HfSn₃S₃Se₅ [P3m1, No. 156] / rVV10 / lowest Γ-point phonon frequency excluding acoustic modes (imaginary reported as negative) 14.64 cm-1
Sn₂O₃ [P2₁/c, No. 14] / RS-DDH / calculated energy gap 2.27 eV